DFT results

crystal; space group; theory; result
ScIrGa4; Cmcm; r²SCAN; states at Fermi level with spin-orbit coupling 0.31 per eV per atom
BaPb8As6; R-3; r2SCAN+rVV10; states at Fermi level with spin-orbit coupling 0.09 per eV per atom
Zr2TiSn; P4/mmm; r²SCAN; states at Fermi level with spin-orbit coupling 0.87 per eV per atom
Ba2PtZn6; P-3m1; r²SCAN; states at Fermi level with spin-orbit coupling 0.54 per eV per atom
La4PdTe3; P2/c; r2SCAN+rVV10; states at Fermi level with spin-orbit coupling 0.58 per eV per atom
Tl2Zn2PuTe4; C2/m; r2SCAN+rVV10; states at Fermi level with spin-orbit coupling 0.46 per eV per atom
Sc3NiPt2; P4/mmm; r²SCAN; "states at Fermi level with spin-orbit coupling 0.61 per eV per atom; cohesive energy with spin-orbit coupling 5.49 eV/atom"
Y2NiPtBi2; Pm; r²SCAN; states at Fermi level with spin-orbit coupling 0.013 per eV per atom
CuAu5; P4/mmm; r²SCAN; states at Fermi level with spin-orbit coupling 0.29 per eV per atom
Co4Au2Si7; C2/m; r²SCAN; states at Fermi level with spin-orbit coupling 0.45 per eV per atom
Ag2Au3Ga2; C2/m; r²SCAN; states at Fermi level with spin-orbit coupling 0.27 per eV per atom
HfZr2Ni3PdAs4; Pm; r²SCAN; states at Fermi level with spin-orbit coupling 0.16 per eV per atom